DFT results

At the r2SCAN level, Al₃Ru₄W (No. 139) shows a σ_abs/V for a small spherical nanoparticle in water at λ = 400–700 nm of 7.0 μm²/μm³ and a σ_abs/V for a small spherical nanoparticle in water at λ = 700–1350 nm of 3.5 μm²/μm³.
At the r²SCAN+U level, CaMn6SiO12 (I41/acd) shows an average Bader volume per Ca atom of 10.5 Å³, an average Bader volume per Mn atom of 8.3 Å³, an average Bader volume per Si atom of 2.7 Å³ and an average Bader volume per O atom of 12.5 Å³.
According to r2SCAN, Ca3Al2N4 (P21/c) has an average partial charge on calcium by Bader partitioning of 1.44 e, an average partial charge on aluminum by Bader partitioning of 2.45 e and an average partial charge on nitrogen by Bader partitioning of -2.30 e.
At the r²SCAN+rVV10 level, YCeO₂I₂ (No. 99) shows a distance between the nearest yttrium and oxygen atoms of 2.26 Å, a distance between the nearest cerium and oxygen atoms of 2.34 Å, a distance between the nearest yttrium and iodine atoms of 3.40 Å and a distance between the nearest cerium and iodine atoms of 3.41 Å.
At the r²SCAN+rVV10 level, CuAgLi₂Br₄ (No. 31) shows a density of states effective mass for electrons of 0.33 m₀, a 300 K effective density of conduction-band states NC of 4.7e+18 per cm³, an energy separation to the next conduction band of 1.38 eV, a hole eff. mass of 5.1 m₀, a hole density-of-states effective mass of 5.2 m₀ and an effective valence band density of states (300 K) of 3e+20 per cm³.
At the r²SCAN shifted to the HSE06 gap level, Hf₂LiK₃S₆ (No. 12) shows a refractive index n for 589 nm light polarised normal to (001) of 2.31, a refractive index nb at 589 nm of 2.48 and a refractive index na at 589 nm of 2.49.
According to r²SCAN+U, MoSrRbF₆ (No. 74) has a distance between the nearest molybdenum and fluorine atoms of 2.04 Å, a distance between the nearest strontium and fluorine atoms of 2.37 Å and a distance between the nearest rubidium and fluorine atoms of 3.01 Å.
According to r2SCAN, GaAu₅Mg (No. 123) has a distance between the nearest gold and gallium atoms of 2.62 Å, a shortest Au–Au bond length of 2.91 Å and a distance between the nearest magnesium and gold atoms of 2.91 Å.
According to r2SCAN, CaHfZr2N4 (Imma) has a σ_abs/V for a small spherical nanoparticle in water at λ = 400–700 nm of 36 μm²/μm³ and a σ_abs/V for a small spherical nanoparticle in water at λ = 700–1350 nm of 7.8 μm²/μm³.
According to r²SCAN+U, SnMnY₂O₆ (No. 146) has a hole effective mass in the ab plane of 3.8 m₀ and a hole effective mass along the c axis of 2.4 m₀.
According to HSE06, CoIrPd (I4mm) has a computed bandgap energy of 0.0 eV.
At the r2SCAN level, GaCu₄Ni (No. 12) shows a resistivity–mean free path product along the worst axis of 11.1 ×10⁻¹⁶ Ω m².